DFT-LDA predicts that rhombohedral Tl2MnSnCl6 (R-3) (remark: not the ground state; doubtful: it includes the strain energy of another functional's geometry) has a formation enthalpy of -1.15 eV atom⁻¹.
DFT (PBEsol) predicts that the rhombohedral Au3AgZn4(11-20) surface (R-3m) (4.4 Å thick film) has an electronic DOS in a window of about ±0.2 eV centered on the Fermi energy of 0.403 states/eV per atom.
HSE06+D3 gives monoclinic CuTeSeCl (P21/c) an average spacing between adjacent layers of 5.281 Å.
v2-sregTM gives the orthorhombic VRh5(010) surface (Cmmm) (22.5 Å thick film) an electronic DOS in a window of about ±0.2 eV centered on the Fermi energy of 0.889 states/eV per atom.